According to PBEsol+D3(BJ), Zn2GaBiO6 in R3 has a formation enthalpy of -1.41 eV/atom.
At the GGA-PBEsol level, hexagonal In5Sb3S in P63/mcm, no. 193 shows a formation enthalpy of -0.06 eV/atom.